Computed values

When vacancy-assisted diffusion of substitutional fluorine on oxygen sites in polar orthorhombic HfO2 (q=+1) is calculated with HSE06 (remark: At the highest saddle the closed shell isn't the lowest electronic state; If the spin changes on the way, to 2 unpaired electrons, the barrier in r2SCAN could be as low as 2.42 eV; If the spin changes on the way, to 2 unpaired electrons, the barrier in HSE06 could be as low as 2.57 eV; In r2SCAN, in the smaller cell, this record's own spin lies at only 1.73 eV at the highest saddle of the path with 2 unpaired electrons), the [0 0 1] migration barrier is 2.88 eV and the peak energy of the highest guest-atom jump is 2.83 eV.
When a (110)-oriented monoclinic MgB2O4 surface (space group C2/c) (top layer O, then B, from the bulk band edges) is calculated with HSE06, the ionization energy is 8.7 eV.
When sulfur-site fluorine (F(S)) in monoclinic CsKZrS3 (space group C2/c) (crystallographic site 4e, x/a = 0, y/b = 0.79, z/c = 0.25) is calculated with r2SCAN+rVV10 with HSE06 band edges (remark: further charges may be stable), the unpaired electron number in the q = +1 state is 0.00 and the unpaired electron number in the q = 0 state is 1.
We ran r2SCAN with HSE06 band edges on a vacancy on the silicon sublattice (V(Si)) in orthorhombic Ba2Si (space group Pnma) (at the chemical potential limit most favorable to the defect) (remark: further charges may be stable) and found that its formation energy ΔEf with the Fermi level at the center of the bandgap is 0.02 eV.
We ran r2SCAN on a (0001)-oriented rhombohedral InNbO3 surface (space group R-3) (top layer In, then 3 O, from the bulk band edges) and found that its electron affinity is 3.4 eV.
We ran HSE06 on a (001)-oriented triclinic CsPO2S surface (space group P-1) (top layer S, then Cs, from the bulk band edges) and found that its electron affinity is 0.7 eV.
We ran r2SCAN on the (20-1) surface of Sr2Ca(BO3)2 (space group C2/m) (ending in O over B) and found that its surface formation energy is 0.8 J m-2.
When a (001)-oriented triclinic Ca4GeN4 surface (space group P-1) (top layer Ca, then CaN, from the bulk band edges) is calculated with r2SCAN, the electron affinity is 0.6 eV.